At the r2SCAN level, Ga2HfTaN5 (Pmc2_1) shows a formation energy of -1.1 eV/atom. According to r²SCAN+rVV10, Hf2TiN4 (Cmc21) has a formation energy of -1.9 eV/atom. According to r2SCAN, NiCoSeS3 (P2_1) has a formation energy of -0.4 eV/atom. At the r²SCAN+rVV10 level, HfGeF8 (P2_1/c) shows a formation energy of -3.3 eV/atom. According to r²SCAN+rVV10, Ta3Al3Bi4 (P2_1/c) has a formation energy of -0.1 eV/atom. According to r²SCAN+U+rVV10, BiNi2AlO6 (Imma) has a formation energy of -1.6 eV/atom. At the r2SCAN level, PtAu2MoO6 (C2) shows a formation energy of -1.0 eV/atom. At the r2SCAN level, SrCuAsF7 (P-1) shows a formation energy of -2.7 eV/atom.